Computed values

GaZn$_3$Pd$_4$Ba$_2$ (P$\bar{4}$m2, #115) by r2SCAN → absorption of a small sphere in water (400 to 700 nm) 28 μm²/μm³, absorption of a small sphere in water (700 to 1350 nm) 5.4 μm²/μm³
Cd$_2$AuLi$_2$ (C2/m, #12) by r2SCAN → absorption of a small sphere in water (400 to 700 nm) 38 μm²/μm³, absorption of a small sphere in water (700 to 1350 nm) 2.9 μm²/μm³
CrTiB$_4$ (P6/mmm, #191) by r2SCAN → absorption of a small sphere in water (400 to 700 nm) 14 μm²/μm³, absorption of a small sphere in water (700 to 1350 nm) 5.3 μm²/μm³
niobium phosphide (P$\bar{6}$m2, #187) by r2SCAN → absorption of a small sphere in water (400 to 700 nm) 10 μm²/μm³, absorption of a small sphere in water (700 to 1350 nm) 3.0 μm²/μm³
Ir$_4$SrSi$_3$ (P4/mmm, #123) by r2SCAN → absorption of a small sphere in water (400 to 700 nm) 17 μm²/μm³, absorption of a small sphere in water (700 to 1350 nm) 9.1 μm²/μm³
Cd$_2$Sr (Imma, #74) by r2SCAN → absorption of a small sphere in water (400 to 700 nm) 26 μm²/μm³, absorption of a small sphere in water (700 to 1350 nm) 5.3 μm²/μm³
Cu14InGa (P4/mmm) by r2SCAN → absorption of a small sphere in water (400 to 700 nm) 27 μm²/μm³, absorption of a small sphere in water (700 to 1350 nm) 0.95 μm²/μm³
RhSrSi$_2$ (Cmcm, #63) by r2SCAN → absorption of a small sphere in water (400 to 700 nm) 24 μm²/μm³, absorption of a small sphere in water (700 to 1350 nm) 7.6 μm²/μm³
Pt$_9$TaMg$_2$ (P4/mmm, #123) by r2SCAN → absorption of a small sphere in water (400 to 700 nm) 9.3 μm²/μm³, absorption of a small sphere in water (700 to 1350 nm) 3.7 μm²/μm³
FeNiPt2 (I4/mmm) by r2SCAN → absorption of a small sphere in water (400 to 700 nm) 10 μm²/μm³, absorption of a small sphere in water (700 to 1350 nm) 4.4 μm²/μm³
La2IrAl8 (P4/mmm) by r2SCAN → absorption of a small sphere in water (400 to 700 nm) 14 μm²/μm³, absorption of a small sphere in water (700 to 1350 nm) 4.4 μm²/μm³
Sn$_3$GaIr$_4$Sr$_2$ (P$\bar{4}$m2, #115) by r2SCAN → absorption of a small sphere in water (400 to 700 nm) 22 μm²/μm³, absorption of a small sphere in water (700 to 1350 nm) 5.6 μm²/μm³
MgLa$_2$S$_3$ (P$\bar{3}$m1, #164) by r2SCAN → absorption of a small sphere in water (400 to 700 nm) 25 μm²/μm³, absorption of a small sphere in water (700 to 1350 nm) 17 μm²/μm³
Ba$_3$Si$_2$N$_2$ (P2$_1$/m, #11) by r2SCAN+rVV10 → absorption of a small sphere in water (400 to 700 nm) 12 μm²/μm³, absorption of a small sphere in water (700 to 1350 nm) 4.4 μm²/μm³
Au$_5$Rb (P6/mmm, #191) by r2SCAN → absorption of a small sphere in water (400 to 700 nm) 22 μm²/μm³, absorption of a small sphere in water (700 to 1350 nm) 11 μm²/μm³
AlY (Cmcm, #63) by r2SCAN → absorption of a small sphere in water (400 to 700 nm) 19 μm²/μm³, absorption of a small sphere in water (700 to 1350 nm) 4.5 μm²/μm³
Pd$_3$BaTe$_2$ (C2/m, #12) by r2SCAN → absorption of a small sphere in water (400 to 700 nm) 13 μm²/μm³, absorption of a small sphere in water (700 to 1350 nm) 14 μm²/μm³
PdTi$_3$C (Imma, #74) by r2SCAN → absorption of a small sphere in water (400 to 700 nm) 13 μm²/μm³, absorption of a small sphere in water (700 to 1350 nm) 5.4 μm²/μm³
La2Pt4AgAs3 (P-4m2) by r2SCAN → absorption of a small sphere in water (400 to 700 nm) 14 μm²/μm³, absorption of a small sphere in water (700 to 1350 nm) 7.3 μm²/μm³
In$_3$ZnPd$_2$La$_3$ (P$\bar{6}$2m, #189) by r2SCAN → absorption of a small sphere in water (400 to 700 nm) 17 μm²/μm³, absorption of a small sphere in water (700 to 1350 nm) 4.3 μm²/μm³
AlLa$_2$SrN (P4/mmm, #123) by r2SCAN+rVV10 → absorption of a small sphere in water (400 to 700 nm) 22 μm²/μm³, absorption of a small sphere in water (700 to 1350 nm) 5.7 μm²/μm³
CaB6 (Pm-3m) by r2SCAN → absorption of a small sphere in water (400 to 700 nm) 2.6 μm²/μm³, absorption of a small sphere in water (700 to 1350 nm) 0.04 μm²/μm³
InPd$_4$Ca$_2$As$_3$ (P$\bar{4}$m2, #115) by r2SCAN → absorption of a small sphere in water (400 to 700 nm) 29 μm²/μm³, absorption of a small sphere in water (700 to 1350 nm) 6.5 μm²/μm³
BiCa$_4$SbN (I4mm, #107) by r2SCAN+rVV10 → absorption of a small sphere in water (400 to 700 nm) 1.9 μm²/μm³, absorption of a small sphere in water (700 to 1350 nm) 18 μm²/μm³
Ga$_2$Ag$_9$La$_3$ (Immm, #71) by r2SCAN → absorption of a small sphere in water (400 to 700 nm) 26 μm²/μm³, absorption of a small sphere in water (700 to 1350 nm) 4.4 μm²/μm³
Fe3Co2 (R-3m) by r2SCAN → absorption of a small sphere in water (400 to 700 nm) 15 μm²/μm³, absorption of a small sphere in water (700 to 1350 nm) 6.0 μm²/μm³
CuAu3Ga2 (Pmmn) by r2SCAN → absorption of a small sphere in water (400 to 700 nm) 15 μm²/μm³, absorption of a small sphere in water (700 to 1350 nm) 2.8 μm²/μm³
NiCoCa (Imma, #74) by r2SCAN → absorption of a small sphere in water (400 to 700 nm) 21 μm²/μm³, absorption of a small sphere in water (700 to 1350 nm) 4.6 μm²/μm³
Zn$_{10}$Cu$_6$Ir (P$\bar{3}$1m, #162) by r2SCAN → absorption of a small sphere in water (400 to 700 nm) 16 μm²/μm³, absorption of a small sphere in water (700 to 1350 nm) 3.2 μm²/μm³
InAg$_6$Ba$_2$ (P$\bar{3}$m1, #164) by r2SCAN → absorption of a small sphere in water (400 to 700 nm) 28 μm²/μm³, absorption of a small sphere in water (700 to 1350 nm) 5.1 μm²/μm³
RuNiSrB$_2$ (I$\bar{4}$m2, #119) by r2SCAN → absorption of a small sphere in water (400 to 700 nm) 17 μm²/μm³, absorption of a small sphere in water (700 to 1350 nm) 6.4 μm²/μm³
CaIr2Ga2 (I4/mmm) by r2SCAN → absorption of a small sphere in water (400 to 700 nm) 18 μm²/μm³, absorption of a small sphere in water (700 to 1350 nm) 4.1 μm²/μm³